formula & symmetry & case & functional & net spin moment [μB/atom] \\
\hline
Co$_2$Pt$_5$Ni$_3$ & C2/m & (001) plane strained biaxially by +1.6%, remaining dimensions unchanged & r²SCAN & 0.88 \\
CeCoSi & P4/nmm & uniaxial strain ε = +1.5% along [001] & LDA & 0.31 \\
LaDyNi4Ga2 & P-6m2 & - & r²SCAN & 0.61 \\
WMn$_2$InB$_4$ & Pmmm & - & GGA-PBEsol & 0.30 \\
V2Ir5Mn & Amm2 & on the lattice of Ta2Ir5Mn & GGA-PBEsol & 0.24 \\
Ag$_3$Ni$_3$Al & R3m & at the lattice parameters of Ag$_3$Cu$_3$Al & GGA-PBEsol & 0.04 \\
Ba2CoZnO2S2 & P3m1 & - & HSEsol & 0.38 \\
FePd$_7$ & I4/mmm & - & r²SCAN & 0.76 \\